DFT results

crystal & symmetry & case & method & remark & result \\
\hline
Ge(111) whose top-layer Ge atoms each carry one H & - & etch step (*Ge)3Ge(NH2) + HF(g) → (*Ge)2GeF(NH2) + *GeH (HF breaking the Ge-Ge back bond), 1.25 nm² surface cell & transition-state theory on HSE06-D3(BJ)//r2SCAN+rVV10 & r2SCAN+rVV10 missed its lab check on barriers; a higher saddle may lie on the way; a lower path may exist & log10 of the rate of crossing the barrier in s⁻¹ (from the gas at 1 Torr, per free site, 25 °C) -27.8; log10 of the rate of crossing the barrier in s⁻¹ (from the gas at 1 Torr, per free site, 250 °C) -14.7; log10 of the rate of crossing the barrier in s⁻¹ (from the gas at 1 Torr, per free site, 600 °C) -7.6; log10 of the rate constant of crossing the barrier in s⁻¹ (from the adsorbed state, 25 °C) -27.5; log10 of the rate constant of crossing the barrier in s⁻¹ (from the adsorbed state, 250 °C) -10.1; log10 of the rate constant of crossing the barrier in s⁻¹ (from the adsorbed state, 600 °C) -0.8 \\
zinc-blende GaAs & F-43m & Ga on As's site next to a vacancy of As, charge +2, spin 1/2, about Cs symmetry, nucleus: Ga with 3 As at 2.43 to 2.47 Å and 1 Ga at 2.46 Å, 2.46 Å from the atom with the most spin, mean of 2 alike & hybrid DFT (HSE06) & probably depends on the cell's size & net spin on the atom (in its Voronoi cell) 0.134 electrons; net s spin on the atom (in its PAW sphere) 0.020 electrons; net p spin on the atom (in its PAW sphere) 0.103 electrons; net d spin on the atom (in its PAW sphere) 0.009 electrons \\